## dimer-reconstructed Si(100)-(2×1) surface with each dimer atom capped by one F, etch step (*Si)GeF3 + *Si-F → *Si + *Si + GeF4(g) (GeF4 leaving, with a neighbour's F; once the site has reacted with 2 F2; Ge in place of the reacting Si atom), 1.18 nm² supercell
transition-state theory on HSE06-D3(BJ)//r²SCAN+rVV10 results
remark: r2SCAN+rVV10 missed its lab check on barriers
log10 of the barrier-crossing rate constant in s⁻¹ at 25 °C: -27.1
log10 of the barrier-crossing rate constant in s⁻¹ at 250 °C: -9.6
log10 of the barrier-crossing rate constant in s⁻¹ at 600 °C: -0.2

## silanol-terminated SiO$_{2}$(101) in the α-cristobalite structure, α$_{OH}$ = 4.9 OH/nm² (single silanols only), reaction O-Ru(C5H5)(CO)2* + H2O → O-Ru(OH)(CO)2* + CpH (co-reactant's ligand exchange; following O-H* + RuCpEt(CO)2 → O-Ru(C5H5)(CO)2* + C2H6; the grafted Ru is bonded to one O of the surface), 1.63 nm² supercell
transition-state theory on ωB97M-V//r²SCAN+rVV10 results
remark: r2SCAN+rVV10 missed its lab check on barriers; the products lie above the transition state
log10 k$_{ads}$→TS (k in s⁻¹) at 300 °C: -5.2
log10 k$_{ads}$→TS (k in s⁻¹) at 400 °C: -2.5

## hydroxylated anatase TiO$_{2}$(001) with 4.7 terminal OH/nm², reaction O-H* + O-TiCl3* → (O)2TiCl2* + HCl (later ligand exchange; following O-H* + TiCl4 → O-TiCl3* + HCl; the grafted Ti is bonded to one O and one OH of the surface), 1.28 nm² supercell
transition-state theory on ωB97M-V//r²SCAN+rVV10 results
remark: r2SCAN+rVV10 missed its lab check on barriers
log₁₀ of the first-order rate constant for barrier crossing at 100 °C, in s⁻¹: 5.5
log₁₀ of the first-order rate constant for barrier crossing at 200 °C, in s⁻¹: 7.1
log₁₀ of the first-order rate constant for barrier crossing at 300 °C, in s⁻¹: 8.1
log₁₀ of the first-order rate constant for barrier crossing at 400 °C, in s⁻¹: 8.8

## clean Si(001)-2×1 with its top two layers of Ge, reaction SiH2Cl2(g) → SiHCl2* + H* (dissociative adsorption) at the two atoms of one dimer (bare Ge and bare Ge), 2.36 nm² supercell
transition-state theory on r²SCAN+rVV10 results
remark: this method missed its lab check on barriers
log10 k$_{ads}$→TS (k in s⁻¹) at 800 °C: 9.0
log10 k$_{ads}$→TS (k in s⁻¹) at 1000 °C: 9.5

## β-Si$_{3}$N$_{4}$(0001) terminated with 6.0 NH$_{2}$ and 6.0 NH groups per nm², reaction N-MoF5* + NH3 → N-MoF4(NH2)* + HF (co-reactant's ligand exchange; following N-H* + MoF6 → N-MoF5* + HF; the grafted Mo is bonded to one N of the surface; one surface proton has also moved), 1.50 nm² supercell
transition-state theory on r²SCAN+rVV10 results
remark: this method missed its lab check on barriers; the products lie above the transition state; the saddle may be that of another motion
log10 k$_{ads}$→TS (k in s⁻¹) at 300 °C: 4.5
log10 k$_{ads}$→TS (k in s⁻¹) at 400 °C: 5.4

## otherwise H-covered Si(001)-2×1, reaction Cl* + H* → HCl(g) (recombinative desorption) at the two atoms of one dimer (Si-Cl and Sn-H), 2.36 nm² cell
transition-state theory on RPBE//r²SCAN+rVV10 results
remark: r2SCAN+rVV10 missed its lab check on barriers; the products lie above the transition state
log₁₀ of the first-order rate constant for barrier crossing at 400 °C, in s⁻¹: 0.0
log₁₀ of the first-order rate constant for barrier crossing at 600 °C, in s⁻¹: 3.0
log₁₀ of the first-order rate constant for barrier crossing at 800 °C, in s⁻¹: 4.9
log₁₀ of the first-order rate constant for barrier crossing at 1000 °C, in s⁻¹: 6.2

## adsorbate-free W(110), reaction N2H4 → NHNH2* + H* (dissociative adsorption), 1.13 nm² supercell
transition-state theory on r²SCAN+rVV10 results
remark: this method missed its lab check on barriers
log10 k$_{ads}$→TS (k in s⁻¹) at 100 °C: 7.0
log10 k$_{ads}$→TS (k in s⁻¹) at 200 °C: 8.2
log10 k$_{ads}$→TS (k in s⁻¹) at 300 °C: 9.0
log10 k$_{ads}$→TS (k in s⁻¹) at 400 °C: 9.6

## hydrogen-passivated germanium (110) surface, reaction H* + H* → H2(g) (recombinative desorption) at two bonded surface atoms (Ge-H and Ge-H), 1.36 nm² supercell
transition-state theory on HSE06-D3(BJ)//r²SCAN+rVV10 results
remark: r2SCAN+rVV10 missed its lab check on barriers
log₁₀ of the first-order rate constant for barrier crossing at 300 °C, in s⁻¹: -7.7
log₁₀ of the first-order rate constant for barrier crossing at 400 °C, in s⁻¹: -4.5
log₁₀ of the first-order rate constant for barrier crossing at 500 °C, in s⁻¹: -2.1

## otherwise H-covered Si(001)-2×1, with one Ga atom in the nearest like top site that isn't bonded to the site, reaction SiH2Cl2(g) → SiH2Cl* + Cl* (dissociative adsorption) at the two atoms of one dimer (bare Si and bare Si), no H on Ga, 2.36 nm² cell
transition-state theory on HSE06-D3(BJ)//r²SCAN+rVV10 results
remark: r2SCAN+rVV10 missed its lab check on barriers
log10 k$_{ads}$→TS (k in s⁻¹) at 1000 °C: 11.4

## H-covered In$_{0.25}$Ga$_{0.75}$N(0001)-(2×2) surface with N adatoms, reaction Mg(C5H5)2(g) + H* → MgC5H5* + C5H6(g) (exchange with a surface group; the molecule's C atom bonds to the surface group's H atom, and the rest of the molecule stays on the surface) at a surface N adatom, 1.11 nm² supercell
transition-state theory on ωB97M-V//r²SCAN+rVV10 results
remark: not checked against measurements; one random arrangement of the alloy; the products lie above the transition state
log10 k$_{ads}$→TS (k in s⁻¹) at 700 °C: 2.4
log10 k$_{ads}$→TS (k in s⁻¹) at 900 °C: 4.2
log10 k$_{ads}$→TS (k in s⁻¹) at 1100 °C: 5.5

## 4H-polytype SiC(11$\bar{2}$0) otherwise covered by H, reaction CH3* + H* → CH4(g) (recombinative desorption) at two bonded surface atoms (Si-CH3 and C-H), 1.07 nm² supercell
transition-state theory on HSE06-D3(BJ)//r²SCAN+rVV10 results
remark: r2SCAN+rVV10 missed its lab check on barriers
log₁₀ of the first-order rate constant for barrier crossing at 1100 °C, in s⁻¹: 1.2
log₁₀ of the first-order rate constant for barrier crossing at 1350 °C, in s⁻¹: 3.2
log₁₀ of the first-order rate constant for barrier crossing at 1600 °C, in s⁻¹: 4.6